wurtzite GaSb (P63mc); HSE06 with spin–orbit coupling; intrinsic carrier concentration at 300 K 1.5e+14 per cm³; intrinsic carrier concentration at 600 K 6.7e+16 per cm³; intrinsic carrier concentration at 900 K 8e+17 per cm³